DFT results

formula & symmetry & case & functional & result \\
\hline
CuPt-ordered Ga$_{0.5}$Al$_{0.5}$As & - & -0.75% uniaxial strain along [0001] & GFN1-xTB (tight binding) & lowest ω$_{opt}$(Γ) (< 0 if imaginary) 42.59 cm-1 \\
GaN$_3$Sc$_2$ & P$\bar{3}$m1 & -2.4% uniaxial strain along [11-20] & PBE0 & theoretical E$_g$ 2.54 eV \\
BaHfInSi$_2$ & Cmmm & - & PET-MAD-S 1.6 (machine-learned potential) & volume per atom 24.1 Å3/atom \\
lanthanum copper oxysulfide & P4/nmm & +1.5% biaxial strain in the (110) plane, other dimensions held & GGA-PBE & lowest ω$_{opt}$(Γ) (< 0 if imaginary) 50.50 cm-1; average ε$_∞$ 7.337; direction-averaged n(0) 2.709 \\